DFT results

SiH2(NHtBu)2 adsorbed on Si(111), with one CH3 on each top Si atom, molecular adsorption, coverage 0.65 nm⁻² by r²SCAN+rVV10 => shortest nonbonded distance from adsorbate H to surface H 2.23 Å
atomic H adsorbed on α-cristobalite SiO2(101) with 4.9 OCH3 per nm², coverage of 0.61 × 10¹⁴ cm⁻² by r²SCAN+rVV10 (remark: at best metastable, as a reacted form is lower in r2SCAN+rVV10) => shortest nonbonded distance from adsorbate H to surface H 2.32 Å
HfCp2Me2 adsorbed on TiN(111), with a full layer of NH in the places of the next N, coverage 1.08 per nm², intact by r²SCAN+rVV10 (remark: an idealized termination) => shortest nonbonded distance from adsorbate H to surface H 2.03 Å, largest change in Hf-C bond length on adsorption 0.034 Å